Calculated properties

r²SCAN+U run on Ba(VO)2(AsO4)2 (P21/c) finished: highest magnetic moment on any atom = 0.72 Bohr magnetons, magnetization = 0.00 T, min(E_non-FM) − EFM = -1 meV per magnetic atom
hybrid DFT (HSE06) run on silver tin telluride Ag₃SnTe₃ (R3̄, No. 148) finished: calculated electronic band gap = 0.00 eV
DFT-PBEsol run on Sc3RuC4 (Immm) finished: density ρ = 5.25 g/cc, formation energy with respect to competing phases = -125 meV atom⁻¹, total DOS at the Fermi energy = 0.36 per eV per atom
DFT (r2SCAN) run on hafnium titanium nitride Hf₂Ti₂N₃ (C2/m, No. 12) finished: elongation ratio of the Wulff shape = 1.09, flatness of the minimum-surface-energy crystal shape = 1.04, Wulff area fraction of the main facet family = 66 %, area-weighted mean surface energy from the Wulff construction = 1.80 J m⁻², energy of formation of a 5 nm nanocrystal = -1.550 eV atom⁻¹, equilibrium crystal shape (ECS) sphericity Ψ = 0.83